Calculated properties

crystal & symmetry & system & functional & remark & result \\
\hline
rhombohedral Sr$_2$NiCu intermetallic & R3m & using the Sr$_2$AuCu cell parameters & LDA & doubtful & average electron speed at the Fermi level 3.685 10⁵ m/s \\
D022 TaPd$_3$ & - & ε$_{biax}$ = +3% in the (001) plane & r2SCAN & - & density of states within about 0.2 eV of the Fermi energy 0.372 states/eV per atom; average electron speed at the Fermi level 5.258 10⁵ m/s; strain energy E$_s$ 24.89 meV/atom; average in-plane stress (tensile positive) 8.027 GPa \\
tetragonal Sr$_3$Lu$_2$Ag$_2$O$_5$Se$_2$ & I4/mmm & using the Sr$_3$Sc$_2$Ag$_2$O$_5$Se$_2$ cell parameters & r2SCAN & without LO-TO splitting & ω$_{max}$(Γ) 741 cm-1 \\
KGaC2O6 & R-3 & on the lattice of KAlC2O6 & r2SCAN & - & softest optical mode frequency at q = 0 (negative if unstable) 129.6 cm-1; relative permittivity ε$_r$ (electronic contribution, averaged over directions) 2.667; directionally averaged long-wavelength refractive index 1.633; double refraction (n$_e$ − n$_o$) -0.210 \\